Relaxed structures from a DFT study of the reaction O-H* + WF6 → O-WF5* + HF (first ligand exchange) on dried amorphous SiO2, with strained, exposed Si and 1.4 free OH per nm²

They can include metastable forms, forms that only their symmetry keeps from distorting, and reference structures, such as a clean host or a free molecule. Many lattices were held, and may come from another functional. Learned potentials proposed many of the starting structures, and made any amorphous part.

A slab (6 F, 8 H, 58 O, 29 Si and 1 W atoms), relaxed in r2SCAN+rVV10 with the first 34 atoms held:
102
Lattice="12.0481 0 0 -0.1842 12.0409 0 0 0 25" pbc="T T F"
H 6.495 8.504 6
H 1.397 2.37 6.221
H 5.891 4.253 6.189
H 11.44 11.547 6.236
O 0.269 11.59 6.618
O 0.771 2.226 6.933
O 8.161 3.645 7.092
H 10.634 4.226 7.212
Si 6.606 3.958 7.436
Si 6.571 8.685 7.449
Si 0.771 0.764 7.654
O 7.192 10.182 7.744
H 2.94 4.14 7.884
Si 9.444 3.98 8.027
O 5.941 2.668 8.148
O 7.549 7.546 8.092
O 5.076 8.57 8.086
O 2.237 0.405 8.21
O 6.488 5.182 8.481
O 9.145 0.083 8.704
O 11.695 0.874 8.784
O 9.067 5.368 8.81
O 3.884 10.753 8.875
O 9.703 2.679 8.951
Si 7.654 6.183 8.968
Si 7.948 10.878 9
Si 3.326 0.06 9.346
Si 10.2 1.178 9.301
Si 4.285 9.267 9.312
O 8.806 9.659 9.647
O 2.968 8.441 9.835
O 6.863 11.426 10.101
O 5.329 9.28 10.562
O 2.308 11.819 10.685
Si 2.969 4.295 9.357
O 3.043 5.887 9.538
Si 5.338 2.51 9.635
O 4.484 1.144 9.653
O 4.329 3.702 10.004
O 1.736 3.64 10.208
O 7.398 6.399 10.558
Si 2.858 7.048 10.618
O 6.589 2.656 10.65
O 10.466 1.075 10.869
O 1.405 6.825 11.311
Si 9.115 9.528 11.275
O 9.17 3.247 11.55
O 4.095 7.124 11.676
O 10.535 10.16 11.72
Si 7.073 11.622 11.681
O 8.117 0.939 11.844
Si 7.733 2.516 11.758
Si 1.364 3.323 11.769
O 9.018 7.996 11.788
Si 10.456 2.292 11.926
O 11.804 3.161 11.887
Si 7.729 7.026 12.012
Si 5.04 8.431 11.956
O 7.962 10.34 12.084
Si 2.033 0.297 12.164
O 2.091 1.937 12.229
O 6.451 7.889 12.518
O 0.317 11.907 12.495
O 5.797 11.924 12.643
O 1.776 4.631 12.683
Si 1.21 6.169 12.787
O 4.273 9.427 12.957
Si 11.35 10.747 13.004
O 7.224 2.96 13.2
O 8.056 5.921 13.167
O 10.212 1.575 13.333
O 2.825 11.664 13.272
O 11.745 6.124 13.387
O 0.237 9.535 13.542
O 1.958 7.284 13.739
Si 3.611 10.447 14.02
O 10.272 11.306 14.145
Si 9.346 0.497 14.232
Si 6.27 0.065 14.279
O 7.705 11.697 14.306
F 5.395 5.602 14.435
Si 1.215 8.586 14.431
Si 8.309 5.643 14.744
Si 7.557 2.612 14.753
O 2.476 9.571 14.871
O 4.864 11.161 14.862
O 6.271 1.559 14.996
Si 11.42 6.369 14.984
O 9.793 6.195 15.145
F 5.101 7.933 15.092
O 8.835 1.711 15.258
O 7.913 4.14 15.262
O 0.098 7.809 15.395
O 7.271 6.614 15.64
F 3.544 5.232 15.836
O -0.016 5.204 15.925
W 4.997 6.378 16.084
H 0.901 5.282 16.204
H 7.669 7.111 16.366
F 3.561 7.257 16.867
F 5.699 4.919 16.975
F 5.84 7.276 17.497

A slab (6 F, 8 H, 58 O, 29 Si and 1 W atoms), relaxed in r2SCAN+rVV10 with the first 34 atoms held:
102
Lattice="12.0481 0 0 -0.1842 12.0409 0 0 0 25" pbc="T T F"
H 6.495 8.504 6
H 1.397 2.37 6.221
H 5.891 4.253 6.189
H 11.44 11.547 6.236
O 0.269 11.59 6.618
O 0.771 2.226 6.933
O 8.161 3.645 7.092
H 10.634 4.226 7.212
Si 6.606 3.958 7.436
Si 6.571 8.685 7.449
Si 0.771 0.764 7.654
O 7.192 10.182 7.744
H 2.94 4.14 7.884
Si 9.444 3.98 8.027
O 5.941 2.668 8.148
O 7.549 7.546 8.092
O 5.076 8.57 8.086
O 2.237 0.405 8.21
O 6.488 5.182 8.481
O 9.145 0.083 8.704
O 11.695 0.874 8.784
O 9.067 5.368 8.81
O 3.884 10.753 8.875
O 9.703 2.679 8.951
Si 7.654 6.183 8.968
Si 7.948 10.878 9
Si 3.326 0.06 9.346
Si 10.2 1.178 9.301
Si 4.285 9.267 9.312
O 8.806 9.659 9.647
O 2.968 8.441 9.835
O 6.863 11.426 10.101
O 5.329 9.28 10.562
O 2.308 11.819 10.685
Si 2.982 4.292 9.357
O 3.05 5.885 9.528
Si 5.342 2.504 9.634
O 4.483 1.143 9.652
O 4.345 3.704 10.007
O 1.755 3.627 10.209
O 6.602 2.613 10.643
O 7.39 6.392 10.557
Si 2.856 7.043 10.611
O 10.449 1.065 10.87
O 1.403 6.808 11.299
Si 9.126 9.512 11.268
O 9.168 3.232 11.559
O 4.096 7.117 11.662
O 10.546 10.145 11.707
Si 7.075 11.609 11.681
Si 7.731 2.507 11.768
Si 1.373 3.316 11.768
O 9.027 7.977 11.751
O 8.114 0.925 11.912
Si 10.464 2.286 11.924
O 11.81 3.154 11.863
Si 7.736 7.022 12.011
Si 5.042 8.418 11.954
O 7.977 10.334 12.082
Si 2.032 0.287 12.166
O 2.091 1.928 12.238
O 6.455 7.884 12.514
O 0.315 11.9 12.491
O 1.777 4.623 12.682
O 5.803 11.886 12.653
Si 1.206 6.164 12.781
O 4.291 9.391 12.992
Si 11.353 10.732 12.995
O 7.195 2.983 13.19
O 8.057 5.908 13.158
O 10.242 1.574 13.336
O 2.823 11.635 13.263
O 11.744 6.113 13.386
O 0.242 9.533 13.543
O 1.952 7.288 13.718
Si 3.607 10.427 14.03
O 10.256 11.295 14.118
Si 9.347 0.494 14.206
Si 6.261 0.042 14.288
O 7.706 11.631 14.347
F 4.925 6.121 14.406
Si 1.213 8.574 14.431
H 8.169 9.828 14.41
F 8.429 8.944 14.594
Si 7.546 2.617 14.737
Si 8.318 5.643 14.741
O 2.473 9.557 14.882
O 4.844 11.168 14.871
O 6.275 1.543 14.975
Si 11.415 6.366 14.984
O 9.799 6.161 15.136
O 8.815 1.697 15.22
O 7.916 4.13 15.261
O 0.1 7.803 15.396
F 5.362 8.471 15.527
O 7.21 6.535 15.593
O 0.009 5.212 15.923
W 5.452 6.711 16.084
H 0.855 5.403 16.336
F 3.624 6.793 16.473
F 5.4 4.968 16.711
F 5.84 7.3 17.786

A slab (6 F, 8 H, 58 O, 29 Si and 1 W atoms), relaxed in r2SCAN+rVV10 with the first 34 atoms held:
102
Lattice="12.0481 0 0 -0.1842 12.0409 0 0 0 25" pbc="T T F"
H 6.495 8.504 6
H 1.397 2.37 6.221
H 5.891 4.253 6.189
H 11.44 11.547 6.235
O 0.269 11.591 6.618
O 0.771 2.226 6.933
O 8.161 3.645 7.092
H 10.633 4.226 7.212
Si 6.606 3.958 7.436
Si 6.571 8.685 7.449
Si 0.771 0.764 7.654
O 7.192 10.182 7.744
H 2.94 4.14 7.884
Si 9.444 3.98 8.027
O 5.941 2.668 8.148
O 7.549 7.546 8.092
O 5.076 8.57 8.086
O 2.237 0.405 8.21
O 6.488 5.182 8.481
O 9.145 0.083 8.704
O 11.695 0.874 8.784
O 9.067 5.368 8.81
O 3.884 10.753 8.875
O 9.703 2.679 8.951
Si 7.654 6.183 8.968
Si 7.948 10.878 9.001
Si 3.326 0.06 9.347
Si 10.2 1.178 9.301
Si 4.285 9.267 9.312
O 8.806 9.659 9.647
O 2.968 8.441 9.835
O 6.863 11.426 10.101
O 5.329 9.28 10.562
O 2.308 11.819 10.685
Si 2.975 4.296 9.352
O 3.068 5.888 9.522
Si 5.338 2.507 9.635
O 4.485 1.141 9.652
O 4.328 3.696 10.007
O 1.734 3.645 10.194
O 7.394 6.403 10.554
Si 2.859 7.042 10.604
O 6.587 2.652 10.651
O 10.468 1.081 10.87
O 1.399 6.8 11.272
Si 9.108 9.525 11.279
O 9.165 3.252 11.542
O 4.089 7.123 11.671
O 10.524 10.166 11.729
Si 7.073 11.625 11.681
O 8.12 0.941 11.848
Si 7.731 2.518 11.759
Si 1.363 3.328 11.754
O 9.013 7.994 11.789
Si 10.454 2.305 11.919
O 11.804 3.174 11.879
Si 7.735 7.008 12.018
Si 5.046 8.422 11.955
O 7.952 10.337 12.086
Si 2.029 0.297 12.16
O 2.085 1.937 12.214
O 6.445 7.864 12.523
O 0.314 11.913 12.495
O 5.797 11.93 12.646
O 1.794 4.633 12.666
Si 1.211 6.173 12.762
O 4.307 9.396 13.005
Si 11.339 10.76 13.01
O 8.057 5.886 13.146
O 7.217 2.962 13.199
O 10.215 1.602 13.335
O 2.828 11.658 13.263
O 11.755 6.103 13.367
O 0.225 9.556 13.561
O 1.951 7.32 13.673
Si 3.613 10.446 14.023
F 4.011 3.104 14.062
O 10.269 11.335 14.148
Si 9.343 0.524 14.232
Si 6.273 0.074 14.281
O 7.708 11.719 14.31
Si 1.208 8.584 14.416
Si 7.547 2.643 14.76
Si 8.269 5.7 14.766
O 2.475 9.567 14.869
O 4.863 11.17 14.864
O 6.272 1.566 15.003
Si 11.414 6.354 14.962
F 1.605 2.895 15.064
O 9.805 6.145 15.107
O 8.836 1.746 15.257
O 7.844 4.172 15.277
F 3.029 5.113 15.353
O 0.107 7.782 15.372
O 7.357 6.744 15.6
W 3.268 3.328 15.727
H 6.425 6.545 15.709
O 0.09 5.256 15.917
H 11.686 4.415 16.024
F 3.541 1.554 16.119
F 4.932 3.737 16.419
F 2.528 3.582 17.391

A slab (6 F, 8 H, 58 O, 29 Si and 1 W atoms), relaxed in r2SCAN+rVV10 with the first 34 atoms held:
102
Lattice="12.0481 0 0 -0.1842 12.0409 0 0 0 25" pbc="T T F"
H 6.495 8.504 6
H 1.397 2.37 6.221
H 5.891 4.253 6.189
H 11.44 11.547 6.235
O 0.269 11.591 6.618
O 0.771 2.226 6.933
O 8.161 3.645 7.092
H 10.633 4.226 7.212
Si 6.606 3.958 7.436
Si 6.571 8.685 7.449
Si 0.771 0.764 7.654
O 7.192 10.182 7.744
H 2.94 4.14 7.884
Si 9.444 3.98 8.027
O 5.941 2.668 8.148
O 7.549 7.546 8.092
O 5.076 8.57 8.086
O 2.237 0.405 8.21
O 6.488 5.182 8.481
O 9.145 0.083 8.704
O 11.695 0.874 8.784
O 9.067 5.368 8.81
O 3.884 10.753 8.875
O 9.703 2.679 8.951
Si 7.654 6.183 8.968
Si 7.948 10.878 9.001
Si 3.326 0.06 9.347
Si 10.2 1.178 9.301
Si 4.285 9.267 9.312
O 8.806 9.659 9.647
O 2.968 8.441 9.835
O 6.863 11.426 10.101
O 5.329 9.28 10.562
O 2.308 11.819 10.685
Si 2.974 4.295 9.353
O 3.066 5.888 9.523
Si 5.338 2.508 9.636
O 4.487 1.14 9.652
O 4.327 3.697 10.006
O 1.734 3.644 10.196
O 7.387 6.408 10.551
Si 2.859 7.042 10.606
O 6.585 2.653 10.656
O 10.465 1.079 10.87
O 1.4 6.803 11.276
Si 9.111 9.529 11.277
O 9.165 3.25 11.544
O 4.095 7.122 11.669
O 10.527 10.169 11.726
Si 7.072 11.626 11.681
Si 7.729 2.52 11.765
Si 1.363 3.327 11.757
O 9.014 7.997 11.787
O 8.116 0.942 11.852
Si 10.453 2.302 11.92
O 11.804 3.169 11.88
Si 7.736 7.011 12.011
Si 5.046 8.422 11.956
O 7.954 10.339 12.086
Si 2.031 0.298 12.161
O 2.087 1.937 12.214
O 6.453 7.874 12.531
O 0.316 11.914 12.497
O 5.797 11.927 12.647
O 1.789 4.633 12.666
Si 1.207 6.172 12.765
O 4.31 9.394 13.008
Si 11.342 10.759 13.009
O 8.065 5.892 13.136
O 7.222 2.964 13.207
O 10.211 1.595 13.334
O 2.831 11.656 13.261
O 11.748 6.106 13.365
O 0.225 9.554 13.558
O 1.947 7.318 13.677
Si 3.611 10.444 14.025
F 4.013 3.101 14.067
O 10.268 11.327 14.148
Si 9.342 0.517 14.232
Si 6.272 0.074 14.282
O 7.706 11.707 14.314
Si 1.205 8.582 14.419
Si 7.555 2.64 14.767
Si 8.249 5.69 14.758
O 2.472 9.568 14.869
O 4.867 11.163 14.865
O 6.278 1.562 15.006
Si 11.398 6.358 14.96
F 1.603 2.897 15.055
O 9.783 6.175 15.1
O 8.838 1.733 15.262
O 7.882 4.162 15.282
F 3.03 5.103 15.367
H 7.134 7.534 15.373
O 0.097 7.784 15.371
O 7.193 6.598 15.579
W 3.268 3.321 15.733
O 0.063 5.257 15.917
H 11.667 4.411 16.017
F 3.509 1.533 16.104
F 4.926 3.685 16.445
F 2.512 3.564 17.391

A slab (6 F, 8 H, 58 O, 29 Si and 1 W atoms), relaxed in r2SCAN+rVV10 with the first 34 atoms held:
102
Lattice="12.0481 0 0 -0.1842 12.0409 0 0 0 25" pbc="T T F"
H 6.495 8.504 6
H 1.397 2.37 6.221
H 5.891 4.253 6.189
H 11.44 11.547 6.235
O 0.269 11.591 6.618
O 0.771 2.226 6.933
O 8.161 3.645 7.092
H 10.633 4.226 7.212
Si 6.606 3.958 7.436
Si 6.571 8.685 7.449
Si 0.771 0.764 7.654
O 7.192 10.182 7.744
H 2.94 4.14 7.884
Si 9.444 3.98 8.027
O 5.941 2.668 8.148
O 7.549 7.546 8.092
O 5.076 8.57 8.086
O 2.237 0.405 8.21
O 6.488 5.182 8.481
O 9.145 0.083 8.704
O 11.695 0.874 8.784
O 9.067 5.368 8.81
O 3.884 10.753 8.875
O 9.703 2.679 8.951
Si 7.654 6.183 8.968
Si 7.948 10.878 9.001
Si 3.326 0.06 9.347
Si 10.2 1.178 9.301
Si 4.285 9.267 9.312
O 8.806 9.659 9.647
O 2.968 8.441 9.835
O 6.863 11.426 10.101
O 5.329 9.28 10.562
O 2.308 11.819 10.685
Si 2.981 4.294 9.356
O 3.057 5.886 9.531
Si 5.342 2.506 9.635
O 4.484 1.143 9.653
O 4.342 3.703 10.007
O 1.751 3.631 10.203
O 7.385 6.409 10.549
O 6.602 2.633 10.642
Si 2.856 7.044 10.612
O 10.459 1.074 10.871
O 1.402 6.809 11.295
Si 9.113 9.529 11.277
O 9.175 3.243 11.549
O 4.096 7.122 11.669
O 10.531 10.165 11.721
Si 7.069 11.623 11.684
Si 7.737 2.519 11.761
Si 1.379 3.321 11.765
O 9.015 7.996 11.785
O 8.118 0.937 11.881
Si 10.466 2.296 11.924
O 11.819 3.158 11.872
Si 7.734 7.012 12.008
Si 5.047 8.422 11.956
O 7.956 10.339 12.087
Si 2.029 0.293 12.159
O 2.109 1.931 12.224
O 6.455 7.879 12.528
O 0.31 11.92 12.495
O 5.787 11.921 12.641
O 1.803 4.63 12.669
Si 1.214 6.163 12.78
O 4.31 9.387 13.014
Si 11.337 10.762 13.009
O 8.056 5.892 13.133
O 7.208 2.989 13.187
O 10.233 1.593 13.341
O 2.819 11.633 13.254
O 11.757 6.083 13.389
O 0.226 9.558 13.558
O 1.947 7.306 13.703
Si 3.605 10.435 14.026
O 10.24 11.32 14.131
Si 9.325 0.521 14.216
Si 6.254 0.082 14.277
O 7.686 11.71 14.324
Si 1.198 8.582 14.424
Si 7.528 2.655 14.746
F 0.963 2.704 14.757
Si 8.23 5.699 14.755
O 2.469 9.562 14.878
O 4.852 11.169 14.866
O 6.25 1.581 14.982
Si 11.382 6.359 14.972
O 9.764 6.181 15.097
O 8.815 1.75 15.231
O 7.844 4.175 15.279
H 7.183 7.567 15.404
O 0.082 7.789 15.369
F 3.144 1.496 15.518
F 0.857 0.27 15.628
O 7.187 6.622 15.576
O 0.004 5.261 15.964
H 11.49 4.522 16.216
W 1.523 1.86 16.293
F 11.924 2.279 17.022
F 2.223 3.406 16.979
F 1.981 0.96 17.827

A slab (6 F, 8 H, 58 O, 29 Si and 1 W atoms), relaxed in r2SCAN+rVV10 with the first 34 atoms held:
102
Lattice="12.0481 0 0 -0.1842 12.0409 0 0 0 25" pbc="T T F"
H 6.495 8.504 6
H 1.397 2.37 6.221
H 5.891 4.253 6.189
H 11.44 11.547 6.236
O 0.269 11.59 6.618
O 0.771 2.226 6.933
O 8.161 3.645 7.092
H 10.634 4.226 7.212
Si 6.606 3.958 7.436
Si 6.571 8.685 7.449
Si 0.771 0.764 7.654
O 7.192 10.182 7.744
H 2.94 4.14 7.884
Si 9.444 3.98 8.027
O 5.941 2.668 8.148
O 7.549 7.546 8.092
O 5.076 8.57 8.086
O 2.237 0.405 8.21
O 6.488 5.182 8.481
O 9.145 0.083 8.704
O 11.695 0.874 8.784
O 9.067 5.368 8.81
O 3.884 10.753 8.875
O 9.703 2.679 8.951
Si 7.654 6.183 8.968
Si 7.948 10.878 9
Si 3.326 0.06 9.346
Si 10.2 1.178 9.301
Si 4.285 9.267 9.312
O 8.806 9.659 9.647
O 2.968 8.441 9.835
O 6.863 11.426 10.101
O 5.329 9.28 10.562
O 2.308 11.819 10.685
Si 2.975 4.296 9.353
O 3.069 5.889 9.522
Si 5.338 2.508 9.636
O 4.487 1.14 9.652
O 4.327 3.696 10.007
O 1.735 3.647 10.197
O 7.389 6.407 10.551
Si 2.862 7.042 10.606
O 6.586 2.654 10.655
O 10.468 1.08 10.87
O 1.403 6.799 11.276
Si 9.11 9.53 11.278
O 9.166 3.251 11.542
O 4.096 7.122 11.67
O 10.525 10.171 11.728
Si 7.072 11.627 11.681
O 8.119 0.942 11.848
Si 7.732 2.52 11.763
Si 1.365 3.328 11.757
O 9.014 7.999 11.788
Si 10.454 2.303 11.921
O 11.805 3.169 11.883
Si 7.736 7.011 12.012
Si 5.047 8.423 11.956
O 7.953 10.34 12.087
Si 2.032 0.298 12.161
O 2.09 1.937 12.213
O 6.454 7.875 12.53
O 0.316 11.915 12.499
O 5.797 11.931 12.646
O 1.792 4.632 12.67
Si 1.211 6.171 12.765
O 4.311 9.395 13.008
Si 11.341 10.761 13.011
O 8.065 5.894 13.14
O 7.225 2.963 13.205
O 10.211 1.598 13.335
O 2.832 11.656 13.261
O 11.751 6.102 13.365
O 0.225 9.555 13.56
O 1.948 7.318 13.678
Si 3.612 10.445 14.025
F 4.006 3.105 14.087
Si 9.343 0.521 14.235
O 10.268 11.33 14.151
Si 6.272 0.077 14.281
O 7.707 11.711 14.314
Si 1.206 8.582 14.418
Si 7.554 2.643 14.767
Si 8.252 5.692 14.761
O 2.473 9.568 14.869
O 4.868 11.165 14.864
O 6.278 1.565 15.007
Si 11.403 6.357 14.959
F 1.596 2.883 15.07
O 9.788 6.17 15.1
O 8.838 1.737 15.263
O 7.875 4.166 15.283
F 3.013 5.095 15.398
H 7.201 7.553 15.425
O 0.098 7.784 15.37
O 7.209 6.608 15.59
W 3.258 3.311 15.753
O 0.068 5.257 15.918
H 11.677 4.408 16.011
F 3.509 1.521 16.109
F 4.914 3.675 16.469
F 2.499 3.534 17.413

A slab (6 F, 8 H, 58 O, 29 Si and 1 W atoms), relaxed in r2SCAN+rVV10 with the first 34 atoms held:
102
Lattice="12.0481 0 0 -0.1842 12.0409 0 0 0 25" pbc="T T F"
H 6.495 8.504 6
H 1.397 2.37 6.221
H 5.891 4.253 6.189
H 11.44 11.547 6.235
O 0.269 11.591 6.618
O 0.771 2.226 6.933
O 8.161 3.645 7.092
H 10.633 4.226 7.212
Si 6.606 3.958 7.436
Si 6.571 8.685 7.449
Si 0.771 0.764 7.654
O 7.192 10.182 7.744
H 2.94 4.14 7.884
Si 9.444 3.98 8.027
O 5.941 2.668 8.148
O 7.549 7.546 8.092
O 5.076 8.57 8.086
O 2.237 0.405 8.21
O 6.488 5.182 8.481
O 9.145 0.083 8.704
O 11.695 0.874 8.784
O 9.067 5.368 8.81
O 3.884 10.753 8.875
O 9.703 2.679 8.951
Si 7.654 6.183 8.968
Si 7.948 10.878 9.001
Si 3.326 0.06 9.347
Si 10.2 1.178 9.301
Si 4.285 9.267 9.312
O 8.806 9.659 9.647
O 2.968 8.441 9.835
O 6.863 11.426 10.101
O 5.329 9.28 10.562
O 2.308 11.819 10.685
Si 2.977 4.295 9.353
O 3.07 5.888 9.522
Si 5.339 2.506 9.635
O 4.486 1.14 9.651
O 4.331 3.697 10.007
O 1.737 3.644 10.195
O 7.388 6.407 10.552
Si 2.861 7.041 10.605
O 6.59 2.645 10.651
O 10.463 1.077 10.87
O 1.401 6.8 11.272
Si 9.111 9.528 11.277
O 9.166 3.248 11.545
O 4.094 7.122 11.669
O 10.527 10.167 11.724
Si 7.071 11.624 11.682
Si 7.73 2.518 11.765
Si 1.365 3.326 11.755
O 9.014 7.997 11.787
O 8.117 0.939 11.862
Si 10.455 2.3 11.921
O 11.805 3.169 11.877
Si 7.735 7.01 12.012
Si 5.046 8.422 11.956
O 7.954 10.338 12.087
Si 2.03 0.297 12.161
O 2.088 1.936 12.213
O 6.452 7.875 12.529
O 0.315 11.914 12.496
O 5.795 11.925 12.646
O 1.79 4.633 12.665
Si 1.208 6.171 12.762
O 4.307 9.394 13.007
Si 11.34 10.759 13.008
O 8.063 5.894 13.14
O 7.216 2.97 13.202
O 10.219 1.595 13.336
O 2.829 11.655 13.262
O 11.749 6.102 13.362
O 0.222 9.554 13.559
O 1.945 7.318 13.674
Si 3.609 10.443 14.025
F 4.019 3.103 14.064
O 10.262 11.326 14.144
Si 9.338 0.518 14.228
Si 6.269 0.072 14.282
O 7.703 11.706 14.317
Si 1.203 8.581 14.417
Si 7.547 2.644 14.762
Si 8.25 5.691 14.76
O 2.469 9.566 14.869
O 4.864 11.163 14.865
O 6.272 1.564 14.999
F 1.604 2.892 15.036
Si 11.402 6.354 14.957
O 9.787 6.165 15.1
O 8.832 1.738 15.253
O 7.869 4.165 15.281
F 3.027 5.099 15.362
H 7.191 7.552 15.413
O 0.096 7.782 15.368
O 7.207 6.609 15.589
W 3.263 3.317 15.726
O 0.071 5.255 15.914
H 11.682 4.404 16.007
F 3.504 1.528 16.094
F 4.916 3.677 16.45
F 2.493 3.556 17.378

A slab (8 H, 58 O and 29 Si atoms), relaxed in r2SCAN+rVV10 with the first 34 atoms held:
95
Lattice="12.0481 0 0 -0.1842 12.0409 0 0 0 25" pbc="T T F"
H 6.495 8.504 6
H 1.397 2.37 6.221
H 5.891 4.253 6.189
H 11.44 11.547 6.236
O 0.269 11.59 6.618
O 0.771 2.226 6.933
O 8.161 3.645 7.092
H 10.634 4.226 7.212
Si 6.606 3.958 7.436
Si 6.571 8.685 7.449
Si 0.771 0.764 7.654
O 7.192 10.182 7.744
H 2.94 4.14 7.884
Si 9.444 3.98 8.027
O 5.941 2.668 8.148
O 7.549 7.546 8.092
O 5.076 8.57 8.086
O 2.237 0.405 8.21
O 6.488 5.182 8.481
O 9.145 0.083 8.704
O 11.695 0.874 8.784
O 9.067 5.368 8.81
O 3.884 10.753 8.875
O 9.703 2.679 8.951
Si 7.654 6.183 8.968
Si 7.948 10.878 9
Si 3.326 0.06 9.346
Si 10.2 1.178 9.301
Si 4.285 9.267 9.312
O 8.806 9.659 9.647
O 2.968 8.441 9.835
O 6.863 11.426 10.101
O 5.329 9.28 10.562
O 2.308 11.819 10.685
Si 2.979 4.292 9.355
O 3.064 5.885 9.524
Si 5.342 2.505 9.635
O 4.485 1.141 9.653
O 4.337 3.699 10.008
O 1.747 3.636 10.205
O 6.597 2.638 10.645
O 7.392 6.403 10.552
Si 2.864 7.041 10.605
O 10.461 1.072 10.87
O 1.406 6.806 11.279
Si 9.11 9.526 11.276
O 9.171 3.242 11.545
O 4.099 7.119 11.666
O 10.526 10.167 11.722
Si 7.069 11.62 11.683
Si 7.734 2.515 11.761
Si 1.369 3.319 11.765
O 9.018 7.994 11.785
O 8.115 0.935 11.869
Si 10.458 2.293 11.924
O 11.81 3.156 11.875
Si 7.741 7.005 12.014
Si 5.053 8.418 11.955
O 7.953 10.334 12.087
Si 2.03 0.293 12.163
O 2.096 1.933 12.233
O 6.458 7.871 12.525
O 0.314 11.91 12.499
O 5.789 11.919 12.644
O 1.782 4.629 12.676
Si 1.203 6.166 12.76
O 4.314 9.383 13.012
Si 11.335 10.757 13.008
O 8.07 5.891 13.143
O 7.21 2.977 13.19
O 10.22 1.583 13.335
O 11.739 6.121 13.348
O 2.827 11.637 13.256
O 0.221 9.547 13.554
O 1.946 7.295 13.697
Si 3.611 10.434 14.022
O 10.253 11.318 14.144
Si 9.33 0.517 14.226
Si 6.26 0.077 14.279
O 7.692 11.702 14.323
Si 1.201 8.578 14.414
Si 7.534 2.648 14.751
Si 8.258 5.688 14.765
Si 11.403 6.346 14.948
O 2.471 9.556 14.868
O 4.856 11.166 14.867
O 6.252 1.575 14.985
O 9.797 6.16 15.102
O 8.814 1.74 15.24
O 7.839 4.171 15.279
O 0.099 7.782 15.377
H 7.332 7.582 15.504
O 7.234 6.631 15.592
O 0.008 5.178 15.864
H 0.848 5.362 16.288

A slab (5 F, 7 H, 58 O, 29 Si and 1 W atoms), relaxed in r2SCAN+rVV10 with the first 34 atoms held:
100
Lattice="12.0481 0 0 -0.1842 12.0409 0 0 0 25" pbc="T T F"
H 6.495 8.504 6
H 1.397 2.37 6.221
H 5.891 4.253 6.189
H 11.44 11.547 6.235
O 0.269 11.591 6.618
O 0.771 2.226 6.933
O 8.161 3.645 7.092
H 10.633 4.226 7.212
Si 6.606 3.958 7.436
Si 6.571 8.685 7.449
Si 0.771 0.764 7.654
O 7.192 10.182 7.744
H 2.94 4.14 7.884
Si 9.444 3.98 8.027
O 5.941 2.668 8.148
O 7.549 7.546 8.092
O 5.076 8.57 8.086
O 2.237 0.405 8.21
O 6.488 5.182 8.481
O 9.145 0.083 8.704
O 11.695 0.874 8.784
O 9.067 5.368 8.81
O 3.884 10.753 8.875
O 9.703 2.679 8.951
Si 7.654 6.183 8.968
Si 7.948 10.878 9.001
Si 3.326 0.06 9.347
Si 10.2 1.178 9.301
Si 4.285 9.267 9.312
O 8.806 9.659 9.647
O 2.968 8.441 9.835
O 6.863 11.426 10.101
O 5.329 9.28 10.562
O 2.308 11.819 10.685
Si 2.976 4.297 9.354
O 3.073 5.889 9.525
Si 5.338 2.507 9.635
O 4.487 1.141 9.652
O 4.329 3.696 10.007
O 1.737 3.647 10.199
O 7.394 6.401 10.555
Si 2.862 7.043 10.607
O 6.588 2.659 10.652
O 10.469 1.081 10.87
O 1.403 6.799 11.275
Si 9.109 9.532 11.279
O 9.17 3.255 11.538
O 4.091 7.128 11.676
O 10.525 10.169 11.726
Si 7.071 11.627 11.682
O 8.121 0.943 11.836
Si 7.737 2.518 11.754
Si 1.369 3.329 11.76
O 9.015 7.998 11.789
Si 10.457 2.304 11.919
O 11.808 3.17 11.884
Si 7.731 7.023 12.009
Si 5.041 8.43 11.961
O 7.951 10.339 12.086
Si 2.026 0.3 12.159
O 2.092 1.94 12.22
O 6.447 7.872 12.525
O 0.307 11.921 12.49
O 5.793 11.937 12.64
O 1.792 4.631 12.674
Si 1.215 6.17 12.763
O 4.307 9.419 12.996
Si 11.34 10.763 13.008
O 7.234 2.967 13.199
O 8.055 5.905 13.152
O 10.208 1.608 13.336
O 2.813 11.653 13.26
O 11.75 6.104 13.356
O 0.225 9.558 13.557
O 1.945 7.313 13.684
Si 3.603 10.451 14.025
O 10.266 11.336 14.145
Si 9.341 0.524 14.232
Si 6.259 0.08 14.277
O 7.701 11.739 14.292
Si 1.207 8.586 14.417
Si 8.318 5.642 14.735
Si 7.545 2.625 14.758
O 2.469 9.569 14.868
O 4.837 11.2 14.861
O 6.26 1.576 14.998
Si 11.442 6.347 14.957
O 9.824 6.115 15.115
F 4.859 7.435 15.112
O 8.837 1.742 15.266
O 7.862 4.159 15.279
F 6.806 9.195 15.315
O 0.094 7.789 15.368
O 7.333 6.648 15.584
O 0.144 5.263 15.897
H 11.799 4.392 15.991
W 6.161 7.818 16.374
F 4.961 9.028 17.104
F 5.478 6.506 17.478
F 7.371 8.283 17.689
